First-principles data

We ran rVV10 on a sheet of CaOCl (space group C2/m) (1 layer) and found that its ionization energy is 7.51 eV. When the (010) surface of In2GaAl2As5 (space group Imm2) (4.1 Å film) is calculated with r2SCAN+D4, the surface formation energy is 0.66 J m⁻². When a (11-20) slab of intermetallic CrIr2Pd (space group R-3m, no. 166) (thickness t = 5.4 Å) is calculated with r2SCAN, the vacuum work function is 5.00 eV. When TiNb (space group Pm-3m) is calculated with PBEsol, the volume per atom is 16.8 Å3/atom. We ran r2SCAN on Hg3MgSeTe3 (space group Pmm2, no. 25) and found that its Debye temperature from elastic wave velocities is 149.6 K. We ran BEEF-vdW on Ga2Al2ZnPd3Sr2 (space group I212121, no. 24) and found that its N(E) within ~0.4 eV of E_F is 0.531 states/eV per atom. When neutral antisite magnesium on the calcium sublattice (Mg_Ca) in Mg2CaAsSb (space group P3m1, no. 156) (45-site supercell, all Δμ = 0 relative to the elemental phases) is calculated with r2SCAN+rVV10+SOC, the defect formation enthalpy ΔH_f is 2.10 eV. When tellurium on the antimony site (Te_Sb) in Sc2AsSb (space group P63/mmc, no. 194) (substituted fraction x = 1/8) is calculated with r2SCAN (remark: doubtful), the N(E) within ~0.4 eV of E_F is 0.284 states/eV per atom. When a (001) slab of intermetallic Ir8Rh2Co (space group C2/m, no. 12) (thickness t = 5.8 Å) is calculated with HSE06 (remark: doubtful: it includes the strain energy of another functional's geometry), the surface formation energy is 3.04 J m⁻². When a sheet of TeSe2 (space group R-3m) (1 layer) is calculated with MGGAC, the ionization energy is 5.94 eV. When gallium on the germanium site (Ga_Ge) in ruthenium nickel germanide RuNiGe4 (space group I4/mcm, no. 140) (with 12.5% gallium) is calculated with PBEsol, the N(E) within ~0.4 eV of E_F is 0.414 states/eV per atom. We ran HSE06 on a neutral selenium-site vacancy (V_Se) in a sheet of bismuth selenide bromide (BiSeBr) (36-atom supercell) (remark: doubtful) and found that its electron affinity is 4.38 eV.